Computed values

Formula	Symmetry	Case	Method	Principal ¹³C hyperfine coupling constant of smallest magnitude [MHz]	Intermediate-magnitude principal value of the ¹³C hyperfine tensor [MHz]	¹³C hyperfine tensor eigenvalue with the largest absolute value [MHz]	Core-polarization correction to the ¹³C Fermi-contact hyperfine coupling [MHz]
4H-SiC	-	C<sub>Si</sub>-Ga<sub>Si</sub> pair, 4H polytype, charge 0, spin 1/2, on the hexagonal site of Si and the quasi-cubic site of Si, about Cs symmetry, nucleus: C with 4 Si at 1.89 Å, 6.3 Å from the atom with the most spin, mean of 2 alike	hybrid DFT (HSE06)	0.23	0.25	9.47	-3.44
C	Fd-3m	Au on C's site, charge +2, spin 1/2, about C3v symmetry, nucleus: C with 4 C at 1.52 to 1.54 Å, 5.46 Å from the atom with the most spin, mean of 3 alike	hybrid DFT (HSE06)	6.63	6.78	10.7	-1.16